Computed values

According to r2SCAN+rVV10, the reaction Si(nBu)(OH)3 → C4H11O3Si* + H* (by O-H scission; Si(nBu)(OH)3 = butyltrihydroxysilane) on amorphous HfO2 with 6.7 OH per nm² (1.19 nm² cell) (remark: one patch of a glass that a learned potential made; other bonds change too) has a H-O distance at the transition state (a bond that the reaction forms) of 1.18 Å, a O-Hf distance at the transition state (a bond that the reaction forms) of 2.40 Å, a O-H distance at the transition state (a bond that the reaction breaks) of 1.23 Å and a lower bound on the transition state's imaginary frequency of 259 cm-1.